Compound; System; Functional; Remark; log10 of the uptake rate ratio of Cu(111) to SiO2 at 150 °C; log10 of the uptake rate ratio of Cu(111) to SiO2 at 250 °C; log10 of the uptake rate ratio of Cu(111) to SiO2 at 350 °C
bare Cu(111) versus amorphous SiO2 with 4.1 OH per nm²; "initial uptake of bis(cyclopentadienyl)cobalt after the inhibitor aniline (100 Pa; a full layer wherever it stays), precursor at 10 Pa"; transition-state theory on rev-vdW-DF2//r²SCAN+rVV10 (no better than guessing on published processes); "this method missed its lab check on sticking probabilities; first steps on ideal surfaces, not a film's selectivity; one patch of a glass that a learned potential made; the slab has a lower form; this approach missed its lab check on selectivity; uptake on Cu(111) is rough"; 6.7; 4.2; 2.6